{"compound": "Ag2NiAl4", "space_group": "R-3m", "method": "GGA-PBEsol", "average DOS within approximately ±0.2 eV of the Fermi level [states/eV per atom]": 0.283, "Hill-averaged shear modulus GH [GPa]": 34.85, "E_VRH [GPa]": 94.89, "elastic tensor component C11 [GPa]": 174.8, "elastic tensor component C12 [GPa]": 98.28, "elastic tensor component C13 [GPa]": 71.00}
{"compound": "Ti3CoPt2Si3", "space_group": "P3m1", "system": "biaxially strained by +2% in the (0001) plane", "method": "r²SCAN", "cell volume per atom [Å³ per atom]": 16.6}
{"compound": "SrLa2Te2F4", "space_group": "I4/mmm", "method": "GGA-PBEsol", "lowest zone-centre optic mode frequency (negative when imaginary) [cm-1]": 63.64}
{"compound": "ordered Mo0.25W0.75Se1.75Te0.25", "space_group": "P3m1", "method": "rev-vdW-DF2", "cell volume per atom [Å³ per atom]": 21.6}
{"compound": "CuGaAs2Se6", "space_group": "P-31c", "method": "r2SCANh", "calculated energy band gap [eV]": 0.61}
{"compound": "C15 ScNi2", "method": "GGA-PBEsol", "lowest zone-centre optic mode frequency (negative when imaginary) [cm-1]": 110.8}
{"compound": "Ir7Pt", "space_group": "Fmm2", "system": "uniaxial strain ε = +1.5% along [001]", "method": "r²SCAN", "average DOS within approximately ±0.2 eV of the Fermi level [states/eV per atom]": 1.278, "ΔE vs. the undeformed cell [meV/atom]": 4.591, "uniaxial stress σ (positive in tension) [GPa]": 6.528}
{"compound": "10H-SiC", "space_group": "P3m1", "method": "GGA-PBEsol", "effective mass of electrons [m_0]": 0.48, "observed": "SiC (α, P63mc): electron mass = 0.6 m_e (averaged effective mass)"}
{"compound": "In2B4PSb5", "space_group": "Cm", "method": "r²SCAN", "⟨dNN⟩ (B site, 4-fold coordination) [angstrom]": 2.327}
{"compound": "TaNi7", "space_group": "Fm-3m", "system": "uniaxial strain ε = -3% along [110]", "method": "r2SCAN-L", "remark": "doubtful", "magnetization M [Bohr magnetons per atom]": 0.22}
{"compound": "Ti7NbS8", "space_group": "P-6m2", "method": "rev-vdW-DF2", "average DOS within approximately ±0.4 eV of the Fermi level [states/eV per atom]": 0.414}
{"compound": "ScPt3Ge", "space_group": "P4mm", "method": "r²SCAN", "cell volume per atom [Å³ per atom]": 18.1}